SevenNet-0 (machine-learned potential) run on RuO2 (C2/m), (100) surface, 13.8 Å film finished: surface energy γ = 1.01 J m-2